Computed values

Task: estimate the DFT-HSE06 result for a fluorine–carbon defect pair (F$_{O}$–C$_{O}$) in monoclinic ZrO$_{2}$ in P2$_{1}$/c (charge 0, spin 1/2, on the O site with 4 Zr at a mean 2.21 Å and the O site with 3 Zr at a mean 2.09 Å, about C1 symmetry, nucleus: Zr with 5 O at 2.09 to 2.17 Å, 1 F at 2.22 Å and 1 C at 2.24 Å, 2.24 Å from the atom with the most spin) (remark: this charge is never the stable one; the isotropic part is numerically unsure by about 3 MHz; the isotropic part lacks core polarization).
Answer: ⁹¹Zr isotropic hyperfine coupling constant -56.6 MHz